First-principles data

HgGaSbTe (space group R3m) | r2SCAN+rVV10 | density: 6.88 g/cm³ | energy above competing phases: 29 meV/atom | cohesive energy: 2.45 eV/atom | states at Fermi level: 0.00 per eV per atom